DFT results

r²SCAN+U predicts that Li4FeTeO6 [C2] has a mean spins with what they induce (Fe) of 4 μB.
r²SCAN gives Mn4P6ON12 [I-43m] a mean spins with what they induce (Mn) of 5 μB.
r²SCAN gives Pd2HfF8 [C2/m] a mean spins with what they induce (Pd) of 2 μB.
r²SCAN predicts that K4IrO4 [C2/m] has a mean spins with what they induce (Ir) of 3 μB.
r²SCAN predicts that LiSr3IrO6 [C2/c] has a mean spins with what they induce (Ir) of 1.9 μB.
r²SCAN predicts that Ta2Cr3Mn [R-3m] (remark: With all its spins parallel, the crystal lies 7.6 meV per spin above this order in r2SCAN, which is far less than in the model. So its spins don't follow the model, and none of these values can be relied on) has a mean spins with what they induce (Mn) of 2.24 μB.